Calculated properties

Crystal & Space group & Case & Method & Remark & Result \\
\hline
Cl diffusion along the coincidence interface of Rh(111) with TiN(001) & - & 16:11 coincidence cell, rotation angle 4.3°, TiN strained by 2.4% and -0.8% & RPBE & the same calculation in r2SCAN missed its lab check; an idealized interface & energy of the substitutional Cl above the most stable state of Cl there 0.00 eV; energy of the pair of substitutional Cl and a vacancy on Rh sites above the most stable state of Cl there 0.04 eV \\
a 6-layer stack of WS2 in AbA BcB CaC BcB AbA BcB stacking & - & sites lettered from the bottom, anions in capitals & rev-vdW-DF2 & not checked against measurements & calculated band gap 1.04 eV \\
reaction SiH4* → SiH3* + H* on Si-terminated MnP-type RhSi(011) (axes b < a < c) precovered with 4.4 PF3 per nm² & - & periodic surface cell of 1.58 square nanometres & rev-vdW-DF2 & this method missed its lab check on clean surfaces' barriers; no saddle was found on the path; it binds differently on the clean surface & energy of the proposed path's top less that on the clean surface, both relative to the gas 0.09 eV \\
β-Ga2O3 & - & substitutional Zn on the Ga site paired with a vacant O site, charge 0, spin 1/2, on the O site with 3 Ga at a mean 1.91 Å and the Ga site with 6 O at a mean 2.00 Å, about C1 symmetry, nucleus: Ga with 3 O at 1.84 to 1.88 Å, with the most spin & PBEsol on HSE06 geometries & this charge is never the stable one; the isotropic part lacks core polarization & isotropic ⁶⁹Ga hyperfine coupling a 2071 MHz; axial ⁶⁹Ga hyperfine coupling b (A∥ = a + 2b) 60.7 MHz \\
wurtzite Al0.67Sc0.33N (0001) film on a Mo(110) bottom contact and under an Al(111) top contact, electrodes shorted & - & 8 cation planes thick, ordered alloy with zigzag chains of the rarer cation, bcc Mo and fcc Al strained to fit the film, abrupt single-domain model, polarized away from the top interface & HSE06 band edges on the r2SCAN+rVV10 line-up & this method missed its lab check; an electrode reconstructed & electron barrier (interface that the polarization points away from) 1.34 eV; electron barrier (interface that the polarization points toward) 1.80 eV; hole barrier (interface that the polarization points away from) 2.97 eV; hole barrier (interface that the polarization points toward) 2.52 eV \\
Ag_6 on bare Ge(100)-p(2×2) with tilted (buckled) dimers & - & most stable structure located, not reacted with the substrate & rev-vdW-DF2 & the same calculation in r2SCAN+rVV10 missed its lab check; may include a change of the surface itself; an atom lies within the surface & energy to detach one atom as an isolated adatom 0.29 eV \\
Mg-for-W substitution in amorphous WSi2 & - & site-averaged & RPBE on r2SCAN geometries & not checked against measurements; a learned potential made the glass & substitution energy (against bulk Mg and bulk W) 1.19 eV \\
amorphous In-Ga oxide (In:Ga = 2:1) & - & O atom (neighbours Ga at 1.84 Å (which has 5 O), In at 2.10 Å (5 O), In at 2.52 Å (7 O), In at 2.57 Å (6 O)), defect-free, quenched sample 4, 1 eV broadening, energy scale calibrated to ZnO's measured peak & r2SCAN with half a core hole & such values missed their lab check; a learned potential made the glass & onset of the O K-edge absorption (where the cross-section reaches 0.25 Mb) 531.33 eV; centroid of the O K-edge absorption (over 528 to 548 eV) 538.62 eV; peak energy of the O K-edge absorption (1st of 3 peaks) 533.0 eV; peak energy of the O K-edge absorption (2nd of 3 peaks) 537.7 eV; peak energy of the O K-edge absorption (3rd of 3 peaks) 541.5 eV \\
B substituting for Si at the Σ5 (310)[001] symmetric tilt grain boundary in diamond-cubic Si & - & Si site at 3.5 Å from the boundary plane, net charge 0, 1 solute/0.94 nm² & DFT (r2SCAN) & not checked against measurements; a carrier is delocalized, so it depends on the cell's size & segregation energy from a substitutional site in bulk Si (negative if bound) -0.04 eV \\
β-Si3N4(0001) with NH2 and NH coverages of 6.0 and 6.0 nm⁻² & - & band of the antisymmetric deformation of CH3 bonded to N (4 modes per cell) at the reacting site after the step N-Hf(NH2)(NMe2)2* + NH3 → N-Hf(NH2)2(NMe2)* + HNMe2 (earlier: Hf(NMe2)4 binds at N-H and loses NMe2 as HNMe2, then NH3 replaces the grafted group's NMe2 with NH2, releasing HNMe2), slab model with a cell area of 1.5 nm² & DFT-PBEsol & not checked against measurements; another conformer than in r2SCAN+rVV10; the product may have lower forms; rough, from few k-points & infrared intensity (per cell, summed over both in-plane directions) 18 km/mol \\
ordered In0.25Al0.75P & No. 215 & substitutional vanadium on the In site, ordered alloy & DD-RSH-CAM & this method missed its lab check on levels & emission width at 300 K (hole capture at charge -1) 0.29 eV \\
freestanding (001)-oriented antipolar Pbca HfO2 thin film with a thickness of 6 cation layers & - & indexed to 10.0 Å × 5.2 Å × 5.0 Å, uncovered surfaces, 1 Si for Hf per 52 Å² of cell area, dopants in the subsurface cation layer & LDA on r2SCAN+rVV10 geometries & not checked against measurements; includes a lasting rearrangement of the host & solution energy (taking up α-cristobalite and giving off monoclinic HfO2) 0.202 eV per Si; change on doping in the vacuum-level step (face near the dopants minus far face) -0.29 eV \\
hexagonal GeO2 & - & substitutional Al on the Ge site paired with a vacant O site, charge 0, spin 1/2, about C1 symmetry, nucleus: Ge with 4 O at 1.73 to 1.75 Å, 3.17 Å from the atom with the most spin & PBEsol on HSE06 geometries & - & quadrupole coupling eQVzz/h of ⁷³Ge 8.55 MHz; net spin on the atom (in its Voronoi cell) 0.015 electrons \\
Pca2_1 HfO2 (010) slab in vacuum (4 cation layers) & - & polar c axis, coverage of 2 H2O per 26 Å² on each face & r2SCAN on r2SCAN+rVV10 geometries & the same calculation in r2SCAN+rVV10 missed its lab check; the bare film is only metastable & energy change from the bare film (per H2O taken up, negative if favorable) -1.849 eV \\
amorphous SiO2 on monolayer MoS2 & - & S atom (bonded to 3 Mo at 2.35 to 2.36 Å; 1.0 Å from the defect's centre; 1.8 Å into the monolayer MoS2 from the interface) at an S vacancy (charge +1; spin moment 1 μB; 1.5 Å into the monolayer MoS2 from the interface) in a stack & PBEsol ΔSCF on HSE06+D3(BJ) geometries & atoms' shifts narrowly missed their lab check; one small model of the interface; the mean of any spin-split line; includes a wider rearrangement of the stack; atoms move off their sites & core-level S 2p binding-energy shift (relative to the mean line inside the monolayer MoS2 without the defect) 0.13 eV \\
BP & No. 216 & interstitial Cu at the coherent twin boundary on (111), ortho-twin, in the +1 charge state & PBEsol on rescaled r2SCAN geometries (VASP) & not checked against measurements; uncertain by about 0.005 eV from the potential step across the fault & segregation energy (on the lowest site in the fault, negative if bound, from the side of the polar fault on which the guest's energy is lower) 0.043 eV; segregation energy (on the lowest site near the fault, negative if bound, from the side of the polar fault on which the guest's energy is lower) -0.001 eV \\
zero-bias junction of w-Al0.86B0.14N(0001) with Si-terminated NiSi2(111) on both sides & - & 8 cation planes thick, ordered alloy with zigzag chains of the rarer cation, fluorite-type NiSi2 strained to fit the film, abrupt single-domain model, at the interface that the polarization points toward & r2SCAN+rVV10 & not checked against measurements; the electrode is strained by up to 5.8%; an electrode reconstructed & areal density of contacts from the film's Al to the electrode's Si 9.0 per nm²; shortest length of contacts from the film's Al to the electrode's Si 2.43 Å; mean length of contacts from the film's Al to the electrode's Si 2.54 Å; areal density of contacts from the film's Al to the electrode's Ni 5.4 per nm²; shortest length of contacts from the film's Al to the electrode's Ni 2.71 Å; mean length of contacts from the film's Al to the electrode's Ni 2.77 Å \\
amorphous SiO2 with 4.1 OH per nm² & - & band of the rock of CH2 bonded to two C (mixed with the skeletal bend at CH2 bonded to two C; the lower in wavenumber of 2 such; one mode per cell) at the reacting site after the step O-H* + SiMe3(NC4H8) → O-SiMe2(NC4H8)* + CH4, 1.5 nm² cell & r2SCAN+rVV10 & one small patch, and a learned potential made the glass; the product may have lower forms & share of the named motion in the band 53 % \\
scission of surface-bound Hf(NH2)F2 into surface-bound HfF2 and NH2 on the Hf/N termination of HfN(100) & - & - & harmonic transition-state theory on optB88-vdW//rev-vdW-DF2 & the same calculation in rev-vdW-DF2 missed its lab check on barriers & log10 of the forward rate constant in s⁻¹ (200 °C) 1.4; log10 of the forward rate constant in s⁻¹ (300 °C) 3.4; log10 of the forward rate constant in s⁻¹ (400 °C) 4.7; log10 of the backward rate constant in s⁻¹ (300 °C, per site at unit coverages) 9.0 \\
adsorbate-free Ti (0001) facet & - & O atom (bonded to 3 Ti of the surface) of reacted acetylacetone (enol) (split into C5H7O (on Ti), O (on Ti) and H (on Ti)), coverage 0.84 × 10¹⁴ cm⁻² & PBEsol ΔSCF on r2SCAN+rVV10 geometries & not checked against measurements; other products may be lower & core-level O 1s binding-energy shift (relative to O bonded to C in gaseous Hacac, after adding the adsorbate-free surface's work function) -2.42 eV \\
theta-Al2O3 & C2/m & N on O's site next to a vacancy of O, charge 0, spin 1/2, on the O site with 3 Al at a mean 1.83 Å and the O site with 4 Al at a mean 1.93 Å, about Cs symmetry, nucleus: O with 3 Al at 1.75 to 1.88 Å, 1.75 Å from the atom with the most spin, mean of 2 alike & PBEsol on HSE06 geometries & this charge is never the stable one & isotropic ¹⁷O hyperfine coupling a -31.6 MHz; axial ¹⁷O hyperfine coupling b (A∥ = a + 2b) -6.09 MHz; quadrupole coupling eQVzz/h of ¹⁷O 3.79 MHz; net spin on the atom (in its Voronoi cell) 0.041 electrons \\
Rh(CF3C(O)CC(CF3)O)(CO)2 adsorbed on Rh(100) & - & - & rev-vdW-DF2 & - & longest C-C bond length within the adsorbate 1.53 Å; C-F bond length within the adsorbate 1.35 Å \\
Ga-Zn-O in the amorphous phase (Ga:Zn at. ratio 1:1) & - & O vacancy (charge +1; the missing O was bonded to 2 Ga and 1 Zn; nearest metals Ga at 1.6 Å, Ga at 2.0 Å, Zn at 2.4 Å, Zn at 3.1 Å and Zn at 3.2 Å) & HSE06 on r2SCAN geometries & not checked against measurements; a learned potential made the glass; this form is never the stable one in HSE06 & standard deviation of the whole ESR pattern from In, Ga and H hyperfine splittings 71.3 mT; standard deviation of the whole ESR pattern from In, Ga and H hyperfine splittings (without the nucleus that adds most) 2.2 mT; participation ratio of the spin (as a share of a cell of about 160 atoms) 0.036 \\
a-InGaZnO (In:Ga:Zn = 2:3:1) & - & O atom (neighbours Ga at 1.84 Å (which has 4 O), Ga at 1.87 Å (4 O), In at 2.17 Å (5 O); 2.86 Å from the defect) at an O vacancy (charge +2; the missing O was bonded to 2 Ga and 1 Zn; nearest metals Zn at 2.2 Å, In at 2.5 Å, Ga at 2.7 Å, Ga at 3.0 Å and Zn at 3.2 Å), broadening width 1 eV, energies corrected to reproduce the experimental peak in ZnO & LAK with a full core hole on r2SCAN geometries & such values missed their lab check; a learned potential made the glass & onset of the O K-edge absorption (where the cross-section reaches 0.25 Mb) 532.75 eV; centroid of the O K-edge absorption (over 528 to 548 eV) 538.36 eV; peak energy of the O K-edge absorption (1st of 3 peaks) 534.5 eV; peak energy of the O K-edge absorption (2nd of 3 peaks) 543.1 eV; peak energy of the O K-edge absorption (3rd of 3 peaks) 545.5 eV \\
(Ca, Hf) co-substituted perovskite BaTiO3 (2 Ca on Ba sites and 2 Hf on Ti sites per 8 formula units) & - & one SQS model, zero stress, Cm phase, pseudocubic setting a ≤ b ≤ c, monodomain state at 0 K, mechanically clamped & DFT (LDA) & the same calculation in r2SCAN+rVV10 missed its lab check; seems to include a switch that may be irreversible; the cell is polar, so this may be a frozen ferroelectric's response & permittivity between fields of ±1 MV/cm (along b) 134; polarization induced by 1 MV/cm (along b, in the stiffer sense) 7.10 μC/cm²; energy density stored at 1 MV/cm (along b, in the stiffer sense) 3.13 J/cm³; polarization induced by 1 MV/cm (along b, in the softer sense) 16.41 μC/cm²; energy density stored at 1 MV/cm (along b, in the softer sense) 5.21 J/cm³ \\
TiC & No. 225 & F trapped at a vacancy of C, fluorine with 6 Ti in its first coordination shell & DFT (r2SCAN) & rough, from a coarse k-mesh & relaxation volume 1.8 Å³ \\
amorphous Ga-Zn oxide (Ga:Zn = 2:1) & - & O atom (neighbours Ga at 1.85 Å (which has 4 O), Ga at 1.92 Å (4 O), Zn at 1.95 Å (3 O); 1.98 Å from the defect) at an O vacancy (charge +2; the missing O was bonded to 2 Ga and 1 Zn; nearest metals Ga at 2.3 Å, Zn at 2.3 Å, Ga at 2.4 Å, Ga at 3.1 Å and Ga at 3.4 Å) & r2SCAN ΔSCF & not checked against measurements; a learned potential made the glass; without the cell's charged background, about 0.2 eV higher per unit of positive charge & core-level O 1s binding-energy shift (relative to its element's mean in the defect-free film) 0.45 eV \\
InGaZnO4 in the amorphous state & - & O atom (bonded to 2 Ga and 1 Zn; 3.20 Å from the defect) at an O vacancy with one H 2.2 Å away (charge -1; as H on metal; the missing O was bonded to 1 Ga and 2 Zn; the metals nearest to the vacant site are Zn at 1.6 Å, Ga at 1.7 Å, Zn at 1.7 Å, Zn at 2.7 Å and Zn at 3.3 Å) & DFT (r2SCAN) & not checked against measurements; a learned potential made the glass; it may ionize in a larger cell; metals trap two of the electrons, and in HSE06 such forms are almost never as stable as charge +1; without the cell's charged background, about 0.2 eV higher per unit of positive charge; with the core hole its sign may differ & initial-state O 1s binding-energy shift (relative to its element's mean in the defect-free film) 0.34 eV; initial-state O 1s binding-energy shift (relative to the same atom without the defect) 0.23 eV \\
rhombohedral LaAlO3 & No. 167 & substitutional N on the O site, net spin moment: 1 μB for charge +2, 2 μB for charge +1, metastable defect configuration for charge +1 & hybrid DFT (HSE06) & one charge is never the lowest (negative U); a lower electronic state was found & mass-weighted displacement ΔQ between the charge states (+2/+1) 4.71 amu^½ Å; largest displacement of an atom between the charge states (+2/+1) 0.42 Å \\
gas-phase reaction CF2C(OH)CHC(CF3)OH → CF2C(O)CHC(CF3)OH + H & - & - & PBE0-D3(BJ) & not checked against measurements & reaction enthalpy at 298 K 280.3 kJ/mol; reaction entropy at 298 K and 1 bar 113 J/(mol K) \\
Mo & No. 229 & ordered alloy with Ca on 1 of 16 Mo sites, Mo15Ca cell in Pm-3m, no net charge, uniaxial-stress tension in [100], other stress components zero & DFT (r2SCAN) & - & distance between the Mo-Mo neighbours that the load stretches most (at 0% tensile strain) 3.238 Å; distance between the Mo-Mo neighbours that the load stretches most (at 1% tensile strain) 3.275 Å; distance between the Mo-Mo neighbours that the load stretches most (at 2.5% tensile strain) 3.332 Å; distance between the Mo-Mo neighbours that the load stretches most (at 5% tensile strain) 3.429 Å; distance between the Mo-Mo neighbours that the load stretches most (at 7.5% tensile strain) 3.530 Å; distance between the Mo-Mo neighbours that the load stretches most (at 10% tensile strain) 3.635 Å \\
(110) face of tungsten with 0.5 monolayer of atomic oxygen in a (2×1) superstructure on threefold-coordinated hollow sites & - & reaction WF6 → WF5* + F* (dissociative adsorption), 1.13 nm² simulation cell & r2SCAN+rVV10 & a structure isn't fully relaxed & zero-point correction to the reaction energy (from the separated reactants to the product) -0.01 eV \\